{"compound": "ZnMgSSe", "space_group": "P3m1", "system": "substitutional Cl on the S site (ClS) (next to 4 Zn), 1 of 12 replaced", "method": "DFT (PBE)", "remark": "doubtful", "net spin moment of the cell [μB]": 0.481, "largest spin moment on one atom [μB]": 0.017}